Computed values

We ran DFT-HSE06 on a Si dangling bond (backed by three O) with added NH2 near the interface of nitrided SiO2 on Si(001) (in the amorphous SiO2, 5.9 Å away from interface 1) (remark: one site in one model; shallow levels aren't counted; a lower structure may be missing) and found that its stable charge across the gap of Si is 0.00 e.
When O_i close to the Si(001)–HfSiO4 boundary (0.7 Å into the Si from interface 2, the lower (001) face of Si against HfSiO4, bonded to 2 Si at charge 0) is calculated with DFT-HSE06 (remark: one site in one model; shallow levels aren't counted), the stable charge across the gap of Si is 0.00 e.
When the complex of S with a Si dangling bond (three Si neighbors) in the vicinity of the Si(001)/HfO2 interface (0.6 Å deep in Si, interface 1, top HfO2/Si(001) interface) is calculated with DFT-HSE06 (remark: one site in one model; shallow levels aren't counted; a lower structure may be missing; the passivant also bonds to other atoms; the defect moves or rebonds away from this site), the stable charge across the gap of Si is 0.00 e.